r²SCAN gives CNbTi₂ (space group C2/m) a Ti–C nearest-neighbor distance of 2.08 Å and a Ti–Nb nearest-neighbor distance of 2.89 Å.
r²SCAN predicts that Ga₈Zn (space group I4/mmm) has a minimum Ga–Ga interatomic distance of 2.85 Å and a Zn–Ga nearest-neighbor distance of 2.88 Å.
r2SCAN+U+rVV10 gives BaCl₄Fe (space group I4₁22) a Fe–Cl nearest-neighbor distance of 2.31 Å and a Ba–Cl nearest-neighbor distance of 3.10 Å.
r²SCAN predicts that Au₆Cu₅V (space group Immm) has a Cu–Au nearest-neighbor distance of 2.66 Å and a V–Au nearest-neighbor distance of 2.75 Å.
r²SCAN predicts that Cs₃NpO₆Rb₂ (space group C2/m) has a Np–O nearest-neighbor distance of 2.03 Å, a Rb–O nearest-neighbor distance of 2.89 Å and a Cs–O nearest-neighbor distance of 2.92 Å.
r2SCAN+U+rVV10 predicts that TlMgFeCl5 (space group C2/c) has a Fe–Cl nearest-neighbor distance of 2.32 Å, a Mg–Cl nearest-neighbor distance of 2.41 Å and a Tl–Cl nearest-neighbor distance of 3.09 Å.
r2SCAN+rVV10 gives S₆TiTl₂U₂ (space group C2/m) a Ti–S nearest-neighbor distance of 2.54 Å, a U–S nearest-neighbor distance of 2.72 Å and a Tl–S nearest-neighbor distance of 3.16 Å.
r2SCAN+rVV10 gives In₂S₂Te₂Zn (space group P1) a Zn–S nearest-neighbor distance of 2.34 Å, an In–S nearest-neighbor distance of 2.49 Å and a Zn–Te nearest-neighbor distance of 2.64 Å.
r²SCAN predicts that Nb₂Ti₅ (space group C2/c) has a minimum Nb–Nb interatomic distance of 2.76 Å, a minimum Ti–Ti interatomic distance of 2.76 Å and a Ti–Nb nearest-neighbor distance of 2.77 Å.
r²SCAN predicts that K4Pa3NpO12 (space group Im-3m) has a Np–O nearest-neighbor distance of 2.15 Å, a Pa–O nearest-neighbor distance of 2.17 Å and a K–O nearest-neighbor distance of 3.07 Å.
r2SCAN+rVV10 gives K₂ZnBr₄ (dipotassium tetrabromozincate) (space group P2₁) a Zn–Br nearest-neighbor distance of 2.40 Å and a K–Br nearest-neighbor distance of 3.25 Å.
r²SCAN predicts that Cu₄DyIn (space group F-43m) has a minimum Cu–Cu interatomic distance of 2.52 Å, a Cu–In nearest-neighbor distance of 2.97 Å and a Dy–Cu nearest-neighbor distance of 2.97 Å.